Calculated properties

## Al_In-H complex near the a-HfO2/a-In2O3 interface, 3.0 angstroms inside the In2O3 (amorphous) from interface 1
r²SCAN results
remark: one site in one model; its depth differs with its charge; not checked against measurements
E_b(H) referenced to H interstitial 4.9 Å inside a-In2O3, bound > 0, E_F = E_V of a-In2O3: -0.19 eV
E_bind (> 0 if bound) relative to interstitial H 4.9 Å into amorphous In2O3, E_F at mid-gap (a-In2O3): -0.19 eV